Computed values

## (101) face of α-cristobalite (SiO$_{2}$) bearing 4.9 single silanols (≡Si–OH) per square nanometre, reaction Al-O-H* + InMe3 → Al-O-InMe2* + CH4 (next cycle's ligand exchange; following O-H* + AlMe3 → O-AlMe2* + CH4 and then O-AlMe2* + H2O → O-AlMe(OH)* + CH4 and then O-AlMe(OH)* + H2O → O-Al(OH)2* + CH4; the grafted Al is bonded to one O and one OH of the surface), cell area 1.63 nm²
r²SCAN+rVV10 results
remark: the reference surface relaxed to a lower form; the starting fragment isn't quite the equation's
ZPE correction to the activation energy relative to the adsorbed state: -0.11 eV
zero-point vibrational energy (ZPVE) correction to the transition state energy with respect to the isolated reactants: -0.06 eV
ZPE correction to E$_{ads}$ (before reaction): 0.05 eV
ΔZPVE from isolated reactants to isolated products: 0.04 eV